Computed values

Task: estimate the r2SCAN result for tetragonal FeMnNbSc [No. 131] (+4.5% biaxial strain in the (001) plane, other dimensions held).
Answer: net magnetization 0.95 Bohr magnetons per atom

Q: What does r2SCAN give for monoclinic ordered In0.1Ga0.1Al0.8As0.4P0.6 [No. 6] (+1.5% biaxial strain in the (001) plane) (remark: doubtful)?
A: The conduction-band effective mass is 0.34 m0.

Task: estimate the PET-OMAD-S (machine-learned potential) result for TaMoAsSb [Imm2].
Answer: heat of formation -0.12 eV per atom

Task: estimate the PBEsol result for monoclinic B2CaPb2Se6 [No. 12].
Answer: heat of formation -0.47 eV per atom

Q: What does PBEsol give for monoclinic Br2Cl4KMoRb [No. 5]?
A: The DOS within ~0.2 eV of EF is 0.586 states/eV per atom, the spin polarization P close to the Fermi level is 100 % and the highest spin magnetic moment among all atomic sites is 1.425 μB.

Task: estimate the PET-OMat-S+D3(BJ) (machine-learned potential) result for triclinic C8H5ClP4 [No. 2].
Answer: polycrystalline shear modulus in the Voigt-Reuss-Hill approximation 12.79 GPa, Young's modulus E in the Hill approximation 29.56 GPa and VRH Poisson's ratio 0.156

Task: estimate the PBEsol+SOC result for CoIrNi2Cu2 [C2/m] (on the lattice of CoIrPt2Cu2).
Answer: net magnetization 0.52 Bohr magnetons per atom

Q: What does rVV10 give for triclinic C10H8Br2Cl2N2Pd [No. 2]?
A: The heat of formation is -0.18 eV per atom.

Task: estimate the MACE-MPA-0 (machine-learned potential) result for Mg2Ta2O7 [C2/m].
Answer: polycrystalline shear modulus in the Voigt-Reuss-Hill approximation 37.18 GPa, Young's modulus E in the Hill approximation 99.64 GPa, VRH Poisson's ratio 0.340, polycrystalline longitudinal sound velocity 5.229 km s⁻¹, polycrystalline shear wave velocity 2.574 km s⁻¹ and Debye temperature derived from elastic moduli 356.5 K

Q: What does TM give for monoclinic Mo7Nb3 [No. 12]?
A: The DOS within ~0.2 eV of EF is 0.564 states/eV per atom.

Q: What does r2SCAN give for rhombohedral Ge2Sb2Sr [No. 166]?
A: The average volume per atom is 28.6 A^3/atom.

Q: What does HISS give for monoclinic C7H6N2O8 [No. 5]?
A: The calculated energy band gap is 3.76 eV.